Computed values

1. AgScV₂Te₄ (P2/m): r2SCAN density 6.41 g/cm³, energy above competing phases 34 meV/atom, cohesive energy 3.92 eV/atom
2. CsFeAl₂F₉ (C2/c), temperature: 300: Boltzmann equation in r2SCAN mean width of the phonons, as a share of their frequency, in r2SCAN at 300 K 3.0 %, share of the lattice thermal conductivity that is tunnelling between modes at 300 K by the Boltzmann equation in r2SCAN 29.39 %
3. Zr₈C₃N₄ (C2/m): r2SCAN shear modulus 158 GPa, Young's modulus 384 GPa
4. CaMg₃Ti₄O₁₂ (R3): DD-RSH-CAM calculated band gap 6.69 eV
5. Ca₂ScNbO₆ (R3): HSE06 calculated least direct gap 5.23 eV, calculated band gap with spin-orbit coupling 5.16 eV
6. Sc2HfN3 (Immm): r2SCAN energy of formation -2.17 eV per atom
7. (31-1) TiTaSbO₆ surface (C2): r2SCAN surface energy 0.88 J/m²
8. Bi₈Zr₃Ti₅O₂₈ (P1): r2SCANh (remark: without LO-TO splitting) top optical phonon 791 cm⁻¹